formula  symmetry  case  theory  result
Ni3HfO5  P2_1/c  -  r2SCAN+U  net magnetization 0.00 Bohr magnetons per atom
Ti2NbMo  F-43m  -  DFT (r2SCAN)  net magnetization 0.56 Bohr magnetons per atom
LiCd2InTe4  I-4  -  hybrid DFT (HSE06)  net magnetization 0.00 Bohr magnetons per atom
allabogdanite (diiron phosphide)  -  (100) face  DFT (r2SCAN)  surface energy γ 1.56 J m-2